DFT results

Within r²SCAN+rVV10, CF4/wz-ZnO(10-10), hydroxylated (terminal OH: 3.0 nm⁻², bridging OH: 3.0 nm⁻², H2O: 3.0 nm⁻²) (molecular adsorption, coverage 0.75 nm⁻²) is found to have a shortest nonbonded distance from adsorbate F to surface Zn of 3.23 Å and a largest change in C-F bond length on adsorption of 0.007 Å.

interstitial H in amorphous In-Zn oxide (In:Zn = 1:1) (charge +1, as a hydroxyl whose O is bonded to In at 2.15 Å, In at 2.16 Å, In at 2.64 Å, with the next O 2.42 Å from H) was studied in DFT-r2SCAN (remark: a learned potential made the glass; this method's wavenumbers just missed their lab check), where its harmonic O-H stretch wavenumber equals 3686 cm-1, its O-H bond length equals 0.970 Å and its Bader charge of H equals 0.58 e.

One triplet O2 molecule in hydrogenated amorphous silicon nitride (SiN:H) with 20% H (modelled as Si44N62H26) (at one cell's bottleneck, in a ring of 7 Si and 7 N atoms, centred 1.27 Å from the nearest atom of the undisturbed glass, closest contact O to H 1.76 Å) was studied in PBE0-D3(BJ) on r²SCAN+rVV10 geometries (remark: not checked against measurements; the glass is a bond-switching model; the search can miss sites where the gas takes an electron or reacts; for the intact gas, which may also react with the glass; the gas is partly an ion, which semilocal DFT favours; some of the gas's spin passes to the glass), where its barrier to permeation (highest point of the easiest path through the glass, relative to the free gas) equals 4.15 eV and its barrier to diffusion (highest point of the easiest path through the glass, relative to the lowest site) equals 3.87 eV.

The reaction Al* + 3 HCl(g) + PMe3(g) → Al vacancy holding 3 H + AlCl3(PMe3)(g) at a top Al atom (originally bonded to 3 O) on clean a-Al2O3 (surface unit cell of 1.11 nm²) was studied in ωB97M-V//r²SCAN+rVV10 (remark: not checked against measurements; one patch of a glass that a learned potential made), where its overall reaction energy per atom removed equals -3.52 eV.

N adatom layer on the (111) face of iridium (1.03 nm² surface supercell) was studied in RPBE//rev-vdW-DF2, where its mean formation energy per adsorbate (1.0 per nm², against N2(g)) equals 0.10 eV, its mean formation energy per adsorbate (3.9 per nm², against N2(g)) equals 0.19 eV, its mean formation energy per adsorbate (5.8 per nm², against N2(g)) equals 0.37 eV, its mean formation energy per adsorbate (7.8 per nm², against N2(g)) equals 0.57 eV, its mean formation energy per adsorbate (9.7 per nm², against N2(g)) equals 0.78 eV and its mean formation energy per adsorbate (11.6 per nm², against N2(g)) equals 0.98 eV.

Within r²SCAN+rVV10, the etch step (*Si)SiH2Cl → *SiCl + SiH2(g) (SiH2 leaving) on H/Si(111) at a coverage of one H on every top-layer Si atom (1.15 nm² supercell) (remark: the saddle covers only part of the step; the saddle may be that of another motion) is found to have a Si-Cl distance at the transition state (a bond that the reaction forms) of 2.16 Å, a Si-Cl distance at the transition state (a bond that the reaction breaks) of 2.41 Å and a Si-Si distance at the transition state (a bond that the reaction breaks) of 3.73 Å.

The etch step (*Ge)2GeCl2 + Cl2(g) → (*Ge)GeCl3 + *GeCl (Cl2 breaking the Ge-Ge back bond; once the site has reacted with 1 Cl2) on Ge(100)-(2×1):Cl with one Cl on each dimer atom (surface unit cell of 1.28 nm²) was studied in HSE06-D3(BJ)//r²SCAN+rVV10 (remark: not checked against measurements; includes the strain of a crowded layer), where its adsorption energy before reaction (negative if bound) equals -0.24 eV and its reaction energy (from the separated reactants to the product) equals -2.10 eV.

the α-PbO2 form of TiO2 co-doped on the Ti sublattice with 3 Ga and 3 Ta per 8 formula units (one SQS supercell, lattice and ions fully relaxed) was studied in DFT (LDA) (remark: the same calculation in r2SCAN+rVV10 missed its lab check; these methods wrongly put other TiO2 phases below rutile; the α-PbO2-type cell's phonons weren't tested), where its energy relative to the rutile phase equals -20.2 meV per formula unit.

Within DFT-HSE06, N on C's site next to a vacancy of Si in 3C-SiC (F-43m) (3C polytype, charge 0, spin 3/2, about C3v symmetry, nucleus: C with 4 Si at 1.88 to 1.90 Å, 2.91 Å from the atom with the most spin, mean of 6 alike) (remark: a state with opposed spins is lower; not HSE06's ground state) is found to have an isotropic ¹³C hyperfine coupling a of 6.11 MHz, an axial ¹³C hyperfine coupling b (A∥ = a + 2b) of 1.51 MHz, a net spin on the atom (in its Voronoi cell) of 0.040 electrons, a net s spin on the atom (in its PAW sphere) of 0.003 electrons and a net p spin on the atom (in its PAW sphere) of 0.022 electrons.

a coplanar Se vacancy pair on neighbouring sites in free-standing 1T-PtSe2 monolayer was studied in r²SCAN+rVV10 (remark: an unsure charge correction; such values missed their lab check), where its transition level above valence band (+2/+1) equals -0.56 eV, its transition level below conduction band (+2/+1) equals 2.13 eV and its transition level relative to the vacuum level (+2/+1) equals -6.51 eV.

the gas-phase reaction TiBr4 + H2S → TiBr3(SH) + HBr was studied in r²SCAN-D4//PBE0-D3(BJ) (remark: not checked against measurements; the barrier from the reactants' complex may be much higher), where its activation enthalpy at 298 K (one step, from separated reactants) equals 73.7 kJ/mol.

Within harmonic transition-state theory on rev-vdW-DF2, Ti(NH2)Cl2* + H* → Ti(NH2)Cl* + HCl* on TiN(100) (N/Ti termination) (remark: this method missed its lab check on barriers; only an estimate, as no saddle converged; a reactant or product has no intact minimum) is found to have a log10 of the forward rate constant in s⁻¹ (200 °C, per site at unit coverages) of -8.6, a log10 of the forward rate constant in s⁻¹ (300 °C, per site at unit coverages) of -4.7 and a log10 of the forward rate constant in s⁻¹ (400 °C, per site at unit coverages) of -1.9.

Within RPBE ΔSCF on r²SCAN+rVV10 geometries, a surface Si atom (bonded to 4 Ni, and to Ga of the adsorbate; 0.1 Å above the adsorbate-free surface's top heavy atom) beside reacted GaMe3 (split into CH3Ga (on Ni and Si) and 2 × CH3 (on Si)) on clean NiSi(010) surface (indexed in Pnma with b as the shortest axis) (adsorbate coverage of 0.89 per nm²) (remark: its lab check passed, but had no case like this; the thin slab distorts; the surface is metastable, as it has a lower form; other products may be lower) is found to have a core-level Si 2p3/2 binding energy (from the Fermi level, calibrated to one measured line) of 99.09 eV and a core-level Si 2p3/2 binding-energy shift (relative to the substrate's own line) of -0.59 eV.

Within r²SCAN-D4//ωB97X-D3(BJ), the gas-phase ion-pair formation e⁻ + SnMe2(OMe) → SnMe2⁺ + OCH3⁻ + e⁻ (remark: not checked against measurements) is found to have a thermochemical threshold energy at 0 K of 8.42 eV.

An O atom (bonded to 3 In and 1 Zn at 2.00 to 2.19 Å) in amorphous oxide with a metal composition of In:Ga:Zn = 5:1:3 (defect-free, melt-quenched sample 1) was studied in r²SCAN with semicore states (remark: such values missed their lab check; a learned potential made the glass), where its quadrupole coupling C_Q of ¹⁷O equals -0.90 MHz.

An O atom (bonded to 1 Ga and 2 Zn; 3.57 Å from the defect) at an O vacancy holding two H (charge +2; as one H on metal and a hydroxyl; the missing O was bonded to 1 In and 3 Zn; nearest metals Zn at 2.0 Å, Zn at 2.0 Å, In at 2.1 Å, Zn at 2.4 Å and Zn at 3.6 Å) in amorphous In-Ga-Zn oxide (In:Ga:Zn = 1:1:2) was studied in DFT-r2SCAN (remark: not checked against measurements; a learned potential made the glass; without the cell's charged background, about 0.2 eV higher per unit of positive charge; with the core hole its sign may differ), where its initial-state O 1s binding-energy shift (relative to its element's mean in the defect-free film) equals 0.21 eV and its initial-state O 1s binding-energy shift (relative to the same atom without the defect) equals 0.24 eV.

The reaction O-H* + Al(iBu)3 → O-Al(iBu)2* + isobutane (Al(iBu)3 = triisobutylaluminium) on methylated amorphous SiO2 (a model of SiOCH), with 2.8 Si-CH3 and 1.4 OH per nm² (1.45 nm² cell) was studied in ωB97M-V//r²SCAN+rVV10 (remark: r2SCAN+rVV10 missed its lab check on barriers; crowded by its periodic images; one patch of a glass that a learned potential made; the slab may have a lower form), where its activation barrier (from the adsorbed state) equals 0.45 eV.

Within rev-vdW-DF2, the band of the C-H stretch of CH3 bonded to C (mixed with the C-H stretch of CH2 bonded to C and N; the 2nd highest in wavenumber of 3 such; one mode per cell) at the reacting site after the step Hf(NEtMe)4 → Hf(NEtMe)3* + NEtMe* on clean β-Si3N4(0001) surface (1.5 nm² supercell) (remark: such values missed their lab check in r2SCAN+rVV10; the product may have lower forms) is found to have a harmonic wavenumber of 2943 cm-1.

Within PBEsol (partly with r²SCAN force constants) + T-matrix and Boltzmann transport, As-site N in zinc-blende AlAs (F-43m, no. 216) (1 × 10²⁰ neutral defects per cubic centimeter) (remark: the same calculation in r2SCAN missed its lab check) is found to have a mean phonon-defect scattering rate (0.5 THz) of 0.017 ns⁻¹, a mean phonon-defect scattering rate (1 THz) of 0.34 ns⁻¹, a mean phonon-defect scattering rate (1.5 THz) of 2.6 ns⁻¹, a mean phonon-defect scattering rate (2 THz) of 13 ns⁻¹, a mean phonon-defect scattering rate (3 THz) of 98 ns⁻¹ and a mean phonon-defect scattering rate (4 THz) of 140 ns⁻¹.

Li/Sc co-substituted wurtzite ZnO with cation-site fractions of 16.7% Li and 16.7% Sc (fully relaxed Zn32Li8Sc8O48 supercell, one special quasi-random structure) was studied in DFT-HSE06 (remark: this method missed its lab check), where its computed band gap (counting any defect levels) equals 3.00 eV.

A freestanding 0.43-nm-diameter nanowire oriented along the [100] direction of Rh (Fm-3m, no. 225) (4-atom repeat unit) was studied in PBEsol on rescaled r²SCAN geometries (remark: this method missed its lab check on elements' work functions), where its work function equals 4.16 eV.

the aqueous cleavage of the Si-O bond of Si(OSiH3)2(CH3)-OSiH3 (a cluster model of a low-k organosilicate) by H2O2 (keeping its O-O bond) (3 additional explicit H₂O, etchant at 1 mol L⁻¹, associative reaction path) was studied in PBE0-D3(BJ)/SMD//B3LYP-D4 (remark: this method missed its lab check), where its Gibbs energy of the reactant complex relative to the separated reactants (25 °C) equals 32.4 kJ/mol, its Gibbs energy of the intermediate relative to the separated reactants (adduct, 25 °C) equals 107.7 kJ/mol and its Gibbs energy of the product complex relative to the separated reactants (25 °C) equals 47.3 kJ/mol.

Within LC-ωPBE-D3(BJ)/SMD//B3LYP-D4 with no outer waters, the reaction [Ba(H2O)9]²⁺ + NH3 ⇌ [Ba(NH3)(H2O)8]²⁺ + H2O in aqueous solution (remark: the same calculation in ωB97M-V/SMD missed its lab check; the method's mean absolute error on like measurements is 8.8 log units) is found to have a log10 of the binding constant at 25 °C of -0.9.

Within rev-vdW-DF2, an ordered monolayer of the amine C12H27N (R-NH2 → RNH2*, R = dodecyl) on adsorbate-free monoclinic ZrO2(-111) surface (packing density 4.51 molecules/nm², 2 per supercell) (remark: not checked against measurements) is found to have a reaction energy per molecule (from the uncoated surface and the gas, negative if favourable) of -1.87 eV and a reaction energy per area (from the uncoated surface and the gas, negative if favourable) of -8.5 eV/nm².

Within DFT-r2SCAN, the coherent (111) twin boundary in ZnS (F-43m, no. 216) (rotational twin, ε_zz = +3% (z normal to the twin plane), with the work term at that fixed stress included, one twin every 36 Å) (remark: not checked against measurements; a shift away from the gap comes only from the repetition) is found to have a computed band gap narrowing of -0.004 eV, a valence band edge relative to the perfect crystal's of 0.002 eV and a conduction band edge relative to the perfect crystal's of 0.006 eV.

In-site Er in ZnInGaO4 (R3m, no. 160) (ordered structural model, uncharged defects at 1 × 10²⁶ m⁻³, orientation-averaged) was studied in HSE06 (partly with r²SCAN force constants) + T-matrix and Boltzmann transport (remark: the same calculation in r2SCAN missed its lab check; the real, disordered material conducts heat much less well; probably a little high, from the phonon mesh), where its reduction of the lattice thermal conductivity at 300 K equals 11 % and its added thermal resistivity at 300 K equals 4.9 m K/kW.

Within r²SCAN+rVV10 with HSE06 band edges, an interstitial Ni atom in cadmoselite (CdSe) (best-case growth conditions for incorporation, μ_Ni = 0 eV with the elemental standard state as zero) (remark: a lower state may be missing; not checked against measurements) is found to have a formation energy with Fermi level at valence band top (charge +2) of 0.25 eV, a formation energy with Fermi level at valence band top (charge +1) of 0.44 eV, a formation energy with Fermi level at valence band top (charge 0) of 1.98 eV and a formation energy with Fermi level in mid gap of 1.24 eV.

cyclic CH(SiCl3)CHCHCHCH adsorbed on Si-terminated CoSi2(111) was studied in r²SCAN+rVV10//rev-vdW-DF2 (remark: the same calculation in rev-vdW-DF2 missed its lab check), where its adsorption energy (negative if bound) equals -0.87 eV and its formation energy (against HCl(g), SiH4(g), CH4(g) and H2(g)) equals 3.21 eV.

the gas-phase dissociative ionization e⁻ + SiF3(OSiMe3) → SiF3⁺ + OSiMe3 + 2 e⁻ was studied in r²SCAN-D4//ωB97X-D3(BJ) (remark: not checked against measurements), where its thermochemical threshold energy at 0 K equals 15.21 eV.

Within PBE0-D3(BJ), gaseous Zn(iPr-fmd)2 (iPr-fmd: N,N'-diisopropylformamidinato) is found to have a Zn-N distance (centre to ligand) of 2.032 Å, an intrinsic atomic orbital charge on the central Zn of 1.40 e and a Bader charge on the central Zn of 1.21 e.

SiMeCl3 adsorbed on Ru(0001), with a quarter layer of O in hcp hollows (2×2) (molecular adsorption, coverage 0.99 nm⁻²) was studied in r²SCAN+rVV10 (remark: not checked against measurements; at best metastable, as a reacted form is lower in r2SCAN+rVV10), where its adsorption energy (negative if bound) equals -0.87 eV.

A Zn atom (bonded to 4 O; 3.75 Å from the defect) at interstitial H (charge +1; as a hydroxyl; nearest metals Zn at 2.1 Å, Zn at 2.4 Å, In at 2.6 Å, In at 2.7 Å and Zn at 2.7 Å) in amorphous In-Zn oxide (In:Zn = 1:3) was studied in HSE06 on r²SCAN geometries (remark: such values missed their lab check; a learned potential made the glass; includes a lasting rearrangement of the glass), where its quadrupole coupling C_Q of ⁶⁷Zn equals 15.4 MHz.